Formula	System	Method	Remark	Stable charge across the gap of amorphous In3GaZn2O8 [e]
interstitial Zn near the interface of amorphous HfO2 on amorphous In3GaZn2O8	2.7 Å into the amorphous In3GaZn2O8 from interface 2, bonded to 4 O at charge +2	DFT-r2SCAN	one site in one model; shallow levels aren't counted	2